First-principles data

| formula | symmetry | theory | energy relative to the rock-salt phase [meV atom⁻¹] |
|---|---|---|---|
| strontium oxide | P6_3/mmc, No. 194 | AM05 | 55.17 |